compound & space group & case & method & remark & result \\
\hline
double perovskite La$_{2}$MgGeO$_{6}$ & - & Mg-site Ag (AgMg), site fraction 1/4 & GGA-PBEsol & - & net spin magnetic moment per cell 1 μ_B; max. atomic spin moment m$_{s}$ 0.422 μ_B \\
InS & - & 2D form & HSE12s & - & computed largest spacing between adjacent energy levels near the Fermi level 2.596 eV; computed occupied-unoccupied gap 2.596 eV \\
MgCN$_{2}$ & R$\bar{3}$m, No. 166 & Mg-site Pb (PbMg), 25% Pb doping & HSE06 & - & computed largest spacing between adjacent energy levels near the Fermi level 3.257 eV; computed occupied-unoccupied gap 3.257 eV \\
Ag$_{8}$Sc (110) surface & I4/mmm, No. 139 & film thickness 18.3 Å & r2SCAN+SOC & - & γ$_{surf}$ 0.9 J m-2 \\
Ga$_{2}$AgLiS$_{4}$ & I$\bar{4}$, No. 82 & neutral Ga-site vacancy (VGa) (site 2 of 2), 32-atom host supercell & DD-PBE0 & doubtful: the run may have ended in a false, metastable or unconverged electronic or spin state & computed largest spacing between adjacent energy levels near the Fermi level 2.548 eV; computed occupied-unoccupied gap 0.000 eV; net spin magnetic moment per cell 0.488 μ_B; max. atomic spin moment m$_{s}$ 0.051 μ_B \\
scheelite-type TcCsO$_{4}$ (001) surface & I4$_{1}$/a, No. 88 & film thickness 7.0 Å & HSE06 & - & VBM depth below vacuum 8.4 eV \\
Ag2ZnSnS4 & I-42m & V substituting for Sn, 1 in 4 & B3LYP & - & computed largest spacing between adjacent energy levels near the Fermi level 1.765 eV; computed occupied-unoccupied gap 1.765 eV; net spin magnetic moment per cell 1 μ_B; max. atomic spin moment m$_{s}$ 1.049 μ_B \\
PdCo$_{2}$Fe$_{2}$ & - & (101)-oriented film, ~11 Å thick, indexed on the ordered crystal's axes, outermost Co replaced by Mn & N12 & - & magnetic moment per atom 2.0 μ_B/atom \\
ZnPt$_{5}$Sc$_{2}$ (100) surface & Pbam, No. 55 & film thickness 8.3 Å & GGA-PBEsol & - & γ$_{surf}$ 2.2 J m-2 \\
AlMnB & C2/m, No. 12 & - & r²SCAN & - & cell length a 7.531 Å; cell length b 2.928 Å; cell parameter along the c axis 5.599 Å; ρ$_{calc}$ 4.990 g/cm^3; average nearest-neighbor distance ⟨d$_{NN}$⟩ 1.981 Å; β angle of the conventional unit cell 91.42 degrees \\
zinc-blende CdS & F$\bar{4}$3m, No. 216 & Cd-site Si (SiCd), site fraction 1/16 & r2SCAN50 & - & computed occupied-unoccupied gap 2.995 eV \\
Ca2InBi5 & I4/mmm & neutral In-on-Bi antisite (next to 8 Bi and 4 Ca), 32-atom cell, from the pure elements & HSE06 & doubtful: it includes the strain energy of another functional's geometry & formation energy -0.1 eV \\
NiScMg (10$\bar{1}$0) surface & P$\bar{6}$2m, No. 189 & film thickness 12.1 Å & HSE06 & - & computed bandgap 0.0 eV \\
Ti$_{2}$HfO (100) surface & Cmmm, No. 65 & film thickness 9.2 Å & HSEsol+SOC & doubtful: it includes the strain energy of another functional's geometry & γ$_{surf}$ 2.2 J m-2 \\
AlZn$_{2}$Mg$_{2}$ (100) surface & P4/mbm, No. 127 & film thickness 16.5 Å & GGA-PBEsol & - & density of electronic states g(E) within roughly 0.2 eV on either side of the Fermi level 0.432 states/eV per atom \\
Ga$_{4}$Se$_{3}$S & Pmn2$_{1}$, No. 31 & neutral Ga-site vacancy (VGa) (site 1 of 4), pure-element reservoirs, 32-atom supercell & rVV10 & - & formation energy 2.3 eV \\